DFT results

Formula	Space group	Method	Calculated band gap [eV]
CH7N7O4	Pc	B3LYP	4.10